formula & space group & case & method & remark & E_f [eV atom⁻¹] \\
\hline
Mg2Zn3SSe4 & P1 & - & GGA-PBEsol & - & -0.90 \\
Ba2Mg6Sn3 & P-62m, #189 & - & SevenNet-l3i5 (machine-learned potential) & - & -0.38 \\
CuS8Sc5 & F-43m, #216 & - & mBEEF & doubtful: it includes the strain energy of another functional's geometry & -1.91 \\
BaCa3Sb4Sn2 & C2, #5 & - & PET-MAD-S 1.6 (machine-learned potential) & - & -0.81 \\
N2WZr & P-6, #174 & - & BEEF-vdW & - & -0.92 \\
TiCu7Au2 & C2/m & - & DFT-LDA & doubtful: it includes the strain energy of another functional's geometry & -0.04 \\
BiIMgSr & R-3m, #166 & 2D slab, 1 layer & SCAN & doubtful: it includes the strain energy of another functional's geometry & -1.20 \\
Mn6Nb3TaTi2 & I4mm, #107 & - & GAM & doubtful: it includes the strain energy of another functional's geometry & 0.07 \\
Cu2In2Sb & C2/m, #12 & - & HSE & doubtful: it includes the strain energy of another functional's geometry & 0.07 \\
orthorhombic palladium disulfide & Pbca, #61 & 2D slab, 1 layer & r2SCAN+rVV10 & - & -0.29 \\
BeMgTe4Zn2 & P3m1, #156 & - & r2SCAN+SOC & doubtful: it includes the strain energy of another functional's geometry & -0.60 \\
La4PoTe3 & Pm-3m, #221 & - & BEEF-vdW & - & -1.48 \\